First-principles data

Calculations on the reaction O-H* + O-Co(C5H5)* → (O)2Co* + CpH (later ligand exchange; following O-H* + CoCp2 → O-Co(C5H5)* + CpH; the grafted Co is bonded to one O and one OH of the surface) on amorphous SiO2 with 4.1 OH per nm² (1.45 nm² cell) with ωB97M-V//r2SCAN+rVV10 (remark: r2SCAN+rVV10 missed its lab check on barriers; a spin crossing wasn't calculated; one patch of a glass that a learned potential made) yield an activation barrier of 0.95 eV, a reverse barrier (from the adsorbed products) of 0.58 eV and an overall barrier (largest rise from any state to a later one, desorption included) of 1.49 eV. Calculations on the reaction BuNH2 → C4H11N* (in which the surface's N-Si bond parts; BuNH2 = butylamine) on a-Si₃N₄ with 4.3 NH₂/nm² and 4.3 NH/nm² (1.16 nm² cell) with ωB97M-V//r2SCAN+rVV10 (remark: r2SCAN+rVV10 missed its lab check on barriers; its edge-sharing tetrahedra may be unusually reactive; one patch of a glass that a learned potential made; the slab has a lower form) yield an activation barrier (from the adsorbed state) of 1.03 eV and a transition-state energy (relative to the separated reactants) of 0.11 eV. Calculations on the reaction SiH4(g) + Cl* → SiH3* + HCl(g) (exchange with a surface group; the two bonds swap partners) at a surface Ge atom next to Ge on Cl-covered Si(001)-2×1 (2.36 nm² cell) with ωB97M-V//r2SCAN+rVV10 (remark: not checked against measurements; other bonds change too) yield an activation barrier (from the adsorbed state) of 1.70 eV, a transition-state energy (relative to the separated reactants) of 1.54 eV and a reverse barrier (from the adsorbed products) of 1.32 eV. Calculations on the etch step (*Ge)2(*GeBr)GeBr → the surface without it + GeBr2(g) (GeBr2 leaving, with its neighbour's Br; once the site has reacted with 1 Br2) on unpassivated Ge(100) surface, p(2×2) reconstruction with buckled dimers (1.28 nm² cell) with rev-vdW-DF2//r2SCAN+rVV10 (remark: r2SCAN+rVV10 missed its lab check on barriers; a lower path may exist; for the first to leave a perfect terrace; the products lie above the transition state; the saddle covers only part of the step) yield an activation barrier of 1.30 eV and an overall barrier (largest rise from any state to a later one, desorption included) of 3.08 eV. With r2SCAN+rVV10, we obtain for the etch step *Pt + *Br → PtBr(g) (the Pt is an adatom, and takes Br from the terrace) on Pt(111) with 0.9 Br per nm² on its terrace (1.07 nm² cell) (remark: not checked against measurements; another form of the site takes a further ligand with no barrier; its electronic state is in doubt; the saddle may be that of another motion) an activation barrier of 0.29 eV and a reverse barrier (from the adsorbed products) of 0.60 eV. With rev-vdW-DF2//r2SCAN+rVV10, we obtain for the reaction MoO2Cl* + H2 → MoHO2* + HCl on amorphous Ta₂O₅ with 4.7 OH per nm², carrying the product of O-H* + MoO₂Cl₂ → O-MoO₂Cl* + HCl (1.27 nm² cell) (remark: not checked against measurements; one patch of a glass that a learned potential made; the precursor's own reaction is doubtful; the reference surface relaxed to a lower form; the slab has a lower form) an activation barrier (from the adsorbed state) of 1.43 eV, a transition-state energy (relative to the separated reactants) of 1.35 eV, a reaction energy (from the separated reactants to the adsorbed products) of 1.09 eV, a reaction energy (from the separated reactants to the separated products) of 1.45 eV and a desorption energy of the gaseous product of 0.36 eV. With RPBE//r2SCAN+rVV10, we obtain for the etch step HCl(g) → Cl (on 1 Ti) + H (on 1 O) (HCl splitting its H-Cl bond, starting over Ti and O) on hydroxylated anatase-phase TiO₂(001) at a terminal OH density of 4.7 nm⁻² (1.28 nm² cell) (remark: not checked against measurements) an activation barrier (from the adsorbed state) of 0.37 eV, a transition-state energy (relative to the separated reactants) of 0.44 eV, a reverse barrier of 0.20 eV and an overall barrier (largest rise from any state to a later one) of 0.44 eV. Calculations on the reaction SiHCl3(g) → SiHCl2* + Cl* (dissociative adsorption) at the two atoms of one dimer (bare Si and bare Si) on H-precovered Si(001)-(2×1), reaction site excepted, with one C atom as the nearest non-bonded top-layer neighbour of like type (2.36 nm² cell) with rev-vdW-DF2//r2SCAN+rVV10 (remark: r2SCAN+rVV10 missed its lab check on barriers) yield an activation barrier (from the adsorbed state) of 0.27 eV, a transition-state energy (relative to the separated reactants) of -0.17 eV, a reverse barrier of 2.14 eV and an overall barrier (largest rise from any state to a later one) of 0.27 eV. With HSE06-D3(BJ)//r2SCAN+rVV10 with a CCSD(T) cluster correction, we obtain for the reaction H2O(g) → OH* + H* (dissociative adsorption) at two bonded surface atoms (bare Si and bare Si) on Si(110) with H termination away from the reaction site (1.25 nm² cell) (remark: r2SCAN+rVV10 missed its lab check on barriers) an activation barrier (from the adsorbed state) of 0.69 eV, a transition-state energy (relative to the separated reactants) of -0.16 eV and a reverse barrier of 2.66 eV. Calculations on the etch step *HfCl3 + *O + HF(g) + H2O(g) → *HfCl3-F + *O-H + H2O(g) (HF splitting its H-F bond over HfCl3 and O, with H2O as the proton's relay) on chlorinated monoclinic HfO₂(1̄11) bearing 2.3 terminal Cl nm⁻² and 6.9 bridging Cl nm⁻² (1.31 nm² cell) with ωB97M-V//r2SCAN+rVV10 (remark: not checked against measurements; a barrierless path may exist; a higher saddle may lie on the way; a lower path may exist; includes the strain of a crowded layer; the products lie above the transition state; the saddle covers only a later part of the step) yield an activation barrier (from the start of the path) of 1.12 eV and a transition-state energy (relative to the separated reactants) of 0.25 eV. Calculations on the reaction acetone → acetone* (bound by its C and its O) on amorphous Al2O3 with 7.2 OH per nm² (1.11 nm² cell) with r2SCAN+rVV10 (remark: this method missed its lab check on barriers; a lower path may exist; includes a surface proton's move; one patch of a glass that a learned potential made; the slab has a lower form) yield an activation barrier (from the adsorbed state) of 1.08 eV. Calculations on the reaction AlCl3(g) → AlCl2* + Cl* (dissociative adsorption; AlCl2 goes to the N atom and Cl to the Ga atom) at two top atoms that surface each other across a trough (bare Ga and bare N) on GaN(101̄0) surface without adsorbates (1.32 nm² cell) with HSE06-D3(BJ)//r2SCAN+rVV10 (remark: r2SCAN+rVV10 missed its lab check on barriers) yield an activation barrier (from the adsorbed state) of 0.24 eV, a transition-state energy (relative to the separated reactants) of -3.46 eV and a reverse barrier (from an intermediate) of 0.17 eV.